First-principles data

At the r2SCAN molecular dynamics level, one impact of a neutral 15 eV He atom on clean W(100) (incident along the normal, on a line that passes 1.18 Å from W at the top and 1.37 Å from W 1.5 Å below the top, slab at 0 K, depths below the host's highest atom, negative above it) (remark: one trajectory, not a mean) shows a kinetic energy of the impinging particle at a simulation time of 264.1 fs of 0.92 eV.

At the ωB97M-V//ωB97X-D3(BJ) level, gaseous RuMeF3⁻ (anion of: trifluoro(methyl)ruthenium) shows a spin multiplicity of the ground state of 4.

At the B2GP-PLYP-D3(BJ)//ωB97X-D3(BJ) level, the gas-phase dissociative ionization e⁻ + BCl2(Me-amd) → BCl2 + Me-amd⁺ (rearranged) + 2 e⁻ (Me-amd: N,N'-dimethylacetamidinato) (remark: not checked against measurements) shows a thermodynamic threshold energy at 0 K of 13.50 eV.

According to transition-state theory with Eckart tunneling on ωB97M-V//ωB97X-D3(BJ), the gas-phase conversion of TiCl4 to Ti(CH3O)Cl3 via protonolysis by CH3OH with release of HCl (remark: this method missed its lab check on rates) has a log10 of the high-pressure-limit rate constant (cm³ molecule⁻¹ s⁻¹) at 100 °C of -16.4, a log10 of the high-pressure-limit rate constant (cm³ molecule⁻¹ s⁻¹) at 200 °C of -15.8, a log10 of the high-pressure-limit rate constant (cm³ molecule⁻¹ s⁻¹) at 300 °C of -15.4 and a log10 of the high-pressure-limit rate constant (cm³ molecule⁻¹ s⁻¹) at 400 °C of -15.0.

At the DD-PBE0 level, interstitial H in amorphous In-Ga-Zn oxide (In:Ga:Zn = 5:1:6) (162-atom sample no. 7, Fermi level at the conduction band minimum, against ½H2) (remark: a learned potential made the glass; not checked against measurements) shows a formation energy of the energetically most favourable site, charge +1 of -0.95 eV and a formation energy E_f at the most favorable site for charge -1, with the -1 state restricted to the hydride of 0.45 eV.

At the DFT (r2SCAN) level, a substitutional cadmium impurity at the silicon site in α-quartz silicon(IV) oxide (in its lowest form at each charge) (remark: a doubtful state; depends on the cell's size; not checked against measurements) shows a defect relaxation volume for q = 0 of 2.1 Å3, a slope of the defect formation energy versus biaxial strain in the (001) plane (tensile positive) for charge state 0 of 41 meV/%, a rate of change of the formation energy with uniaxial-stress tensile strain along [100], q = 0, lowest value over orientations of -77 meV/% and a strain sensitivity of the defect formation energy under [100] uniaxial tensile stress, signed maximum over orientations (q = 0) of 153 meV/%.

At the r2SCAN-D4//ωB97X-D3(BJ) level, the gas-phase reaction MoOCl4 + SiF(OH)(OSiH3)2 → MoO(OSiF(OSiH3)2)Cl3 + HCl (second reactant: a molecular model of a silanol beside a fluoride; surface modeled: silica) (remark: not checked against measurements) shows an enthalpy barrier at 298 K with respect to the free reactants on the singlet potential energy surface of 3.4 kJ mol⁻¹.

At the DFT (r2SCAN) level, a Ga atom (bonded to 5 O; 3.50 Å from the defect) at an O vacancy (charge 0; the missing O was bonded to 1 In, 1 Ga and 2 Zn; nearest metals In at 1.5 Å, Ga at 1.8 Å, Zn at 2.2 Å, Zn at 2.7 Å and Ga at 3.5 Å) in a-InGaZnO4 obtained at a quenching rate of 3 K ps⁻¹ (remark: not checked against measurements; a learned potential made the glass; includes a lasting rearrangement of the glass; with the core hole its sign may differ) shows a ΔEB(Ga 1s, initial state) with respect to the pristine-film Ga average of 0.10 eV and an initial-state contribution to the Ga 1s binding energy shift, referenced to the same atom with no defect present of 0.06 eV.